First-principles data

Crystal	Space group	Theory	Result
C4H20B20Te4	P-1	r2SCAN+rVV10	elastic constant (C44) 12.9 GPa; elastic constant (C55) 9.4 GPa; elastic constant (C66) 6.8 GPa; elastic constant (C14) -2.3 GPa; elastic constant (C15) -1.0 GPa; elastic constant (C16) 1.6 GPa
monoclinic BaTl$_4$	C2/m, #12	r2SCAN	elastic constant (C11) 48.3 GPa; elastic constant (C12) 21.4 GPa; elastic constant (C13) 21.2 GPa; elastic constant (C22) 46.7 GPa; elastic constant (C23) 29.7 GPa; elastic constant (C33) 43.4 GPa
Sc2Rh2O7	Fd-3m	r2SCAN	elastic constant (C11) 385 GPa; elastic constant (C12) 141 GPa; elastic constant (C44) 82.9 GPa
quadruple perovskite SrCu$_3$Fe$_4$O$_{12}$	Im$\bar{3}$, #204	r2SCAN+U	elastic constant (C11) 336 GPa; elastic constant (C12) 130 GPa; elastic constant (C44) 92.9 GPa
tetragonal AgCuIn$_2$Se$_4$	I$\bar{4}$, #82	r2SCAN+rVV10	elastic constant (C16) 0.5 GPa
monoclinic Ni$_8$BP$_2$	C2/m, #12	r2SCAN	elastic constant (C46) 13.9 GPa
orthorhombic MnSbO$_4$	Cmmm, #65	r2SCAN+U	elastic constant (C44) 67.4 GPa; elastic constant (C55) 91.4 GPa; elastic constant (C66) 29.1 GPa
monoclinic LaMg$_2$Cu$_2$	C2/m, #12	r2SCAN	elastic constant (C46) -7.2 GPa
tetragonal LaMgAuGe$_2$	I$\bar{4}$m2, #119	r2SCAN	elastic constant (C11) 148 GPa; elastic constant (C12) 42.3 GPa; elastic constant (C13) 61.4 GPa; elastic constant (C33) 110 GPa; elastic constant (C44) 23.6 GPa; elastic constant (C66) 35.9 GPa
orthorhombic Pd$_5$CuAl$_6$	Cmmm, #65	r2SCAN	elastic constant (C11) 267 GPa; elastic constant (C12) 79.4 GPa; elastic constant (C13) 148 GPa; elastic constant (C22) 270 GPa; elastic constant (C23) 146 GPa; elastic constant (C33) 203 GPa
tetragonal URuSb$_2$	P4/nmm, #129	r2SCAN	elastic constant (C11) 163 GPa; elastic constant (C12) 81.6 GPa; elastic constant (C13) 41.0 GPa; elastic constant (C33) 129 GPa; elastic constant (C44) 56.3 GPa; elastic constant (C66) 82.4 GPa
orthorhombic Sc$_2$CoPdGa$_4$	Amm2, #38	r2SCAN	elastic constant (C44) 29.7 GPa; elastic constant (C55) 70.6 GPa; elastic constant (C66) 90.3 GPa
Sc2ZrRh	Imm2	r2SCAN	elastic constant (C11) 165 GPa; elastic constant (C12) 44.5 GPa; elastic constant (C13) 80.0 GPa; elastic constant (C22) 146 GPa; elastic constant (C23) 47.9 GPa; elastic constant (C33) 161 GPa
orthorhombic Ti$_2$Co$_3$Ir$_3$	Pmmm, #47	r2SCAN	elastic constant (C44) 148 GPa; elastic constant (C55) 167 GPa; elastic constant (C66) 194 GPa
trigonal Pd$_2$Te$_3$	P$\bar{3}$m1, #164	r2SCAN+rVV10	elastic constant (C11) 130 GPa; elastic constant (C12) 69.7 GPa; elastic constant (C13) 54.7 GPa; elastic constant (C33) 90.4 GPa; elastic constant (C44) 31.1 GPa; elastic constant (C14) 10.6 GPa
tetragonal La$_4$ZnGa$_3$	I4/mmm, #139	r2SCAN	elastic constant (C11) 93.8 GPa; elastic constant (C12) 22.3 GPa; elastic constant (C13) 44.7 GPa; elastic constant (C33) 74.6 GPa; elastic constant (C44) 38.8 GPa; elastic constant (C66) 20.5 GPa
orthorhombic C$_2$H$_6$O$_2$S	Cmcm, #63	r2SCAN+rVV10	elastic constant (C11) 26.9 GPa; elastic constant (C12) 7.6 GPa; elastic constant (C13) 7.5 GPa; elastic constant (C22) 34.0 GPa; elastic constant (C23) 10.3 GPa; elastic constant (C33) 19.1 GPa
tetragonal ThP$_2$S$_6$	P4$_2$/m, #84	r2SCAN+rVV10	elastic constant (C11) 37.7 GPa; elastic constant (C12) 4.2 GPa; elastic constant (C13) 19.0 GPa; elastic constant (C33) 80.0 GPa; elastic constant (C44) 14.7 GPa; elastic constant (C66) 3.6 GPa
orthorhombic Y$_6$Ir$_5$Cu	Immm, #71	r2SCAN	elastic constant (C44) 52.4 GPa; elastic constant (C55) 36.6 GPa; elastic constant (C66) 52.6 GPa
orthorhombic magnesium sulphate	Cmcm, #63	r2SCAN	elastic constant (C44) 58.2 GPa; elastic constant (C55) 62.3 GPa; elastic constant (C66) 48.7 GPa
monoclinic KVP$_2$O$_7$	P2$_1$/c, #14	r2SCAN+U	elastic constant (C11) 82.0 GPa; elastic constant (C12) 32.4 GPa; elastic constant (C13) 25.0 GPa; elastic constant (C22) 120 GPa; elastic constant (C23) 25.8 GPa; elastic constant (C33) 153 GPa
orthorhombic MgMnB$_4$	Cmmm, #65	r2SCAN	elastic constant (C11) 527 GPa; elastic constant (C12) 73.6 GPa; elastic constant (C13) 46.5 GPa; elastic constant (C22) 504 GPa; elastic constant (C23) 62.4 GPa; elastic constant (C33) 375 GPa
tetragonal CaZn$_6$Si$_2$	P4/mmm, #123	r2SCAN	elastic constant (C11) 161 GPa; elastic constant (C12) 26.8 GPa; elastic constant (C13) 51.4 GPa; elastic constant (C33) 148 GPa; elastic constant (C44) 14.9 GPa; elastic constant (C66) 19.6 GPa
tetragonal aluminum thiophosphate	P$\bar{4}$2c, #112	r2SCAN+rVV10	elastic constant (C11) 74.3 GPa; elastic constant (C12) 1.7 GPa; elastic constant (C13) 11.4 GPa; elastic constant (C33) 17.0 GPa; elastic constant (C44) 11.5 GPa; elastic constant (C66) 2.9 GPa